Calculated properties

HfTiO₄ (P2₁/m, No. 11) was studied in DFT (PBE), where its computed bandgap equals 2.8 eV. Measurements on HfTiO4 (orthorhombic, Pbcn) find an optical gap of 3.42 eV (film, annealed, indirect allowed transition, XPS Hf:Ti 0.38:0.62, optical absorption). Within r2SCAN meta-GGA, SrBaPb₂S₆ (I4̄2m, No. 121) is found to have a computed bandgap of 0.0 eV.